First-principles data

- zinc-blende InP, substitutional iron impurity at the indium site (FeIn), charge -1, spin 2, about D2d symmetry, nucleus: In with 4 P at 2.54 to 2.57 Å, 4.12 Å from the atom with the most spin, mean of 4 alike: DFT-HSE06 (remark: the isotropic part lacks core polarization) ¹¹⁵In isotropic hyperfine constant 24.4 MHz, axial component of the ¹¹⁵In hyperfine tensor, (A∥ − a_iso)/2 1.28 MHz
- cubic In2O3, pair made of a substitutional molybdenum impurity at the indium site and a substitutional gallium impurity at the indium site (MoIn–GaIn), charge +2, spin 1/2, on the In site with 6 O at a mean 2.19 Å and the In site with 6 O at a mean 2.19 Å, about C1 symmetry, nucleus: In with 6 O at 2.14 to 2.34 Å, 3.39 Å from the atom with the most spin: r²SCAN on HSE06 geometries (remark: the isotropic part lacks core polarization) ¹¹⁵In isotropic hyperfine constant 77.8 MHz, axial component of the ¹¹⁵In hyperfine tensor, (A∥ − a_iso)/2 0.95 MHz
- diamond cubic Si in Fd-3m, pair made of a substitutional indium atom and a substitutional gold atom (InSi–AuSi), charge -1, spin 1/2, about Cs symmetry, nucleus: In with 3 Si at 2.53 to 2.54 Å and 1 Au at 2.74 Å, part of the defect, 3.84 Å from the atom with the most spin: PBEsol on HSE06 geometries (remark: the isotropic part lacks core polarization) ¹¹⁵In isotropic hyperfine constant -31.5 MHz, axial component of the ¹¹⁵In hyperfine tensor, (A∥ − a_iso)/2 8.72 MHz
- InGaZnO4 in P2/m, Re on Ga's site, Ga and Zn ordered in rows, charge +2, spin 1, about Cs symmetry, nucleus: In with 6 O at 2.13 to 2.25 Å, 3.69 Å from the atom with the most spin, mean of 2 alike: r²SCAN on HSE06 geometries (remark: the isotropic part lacks core polarization) ¹¹⁵In isotropic hyperfine constant 42.9 MHz, axial component of the ¹¹⁵In hyperfine tensor, (A∥ − a_iso)/2 2.18 MHz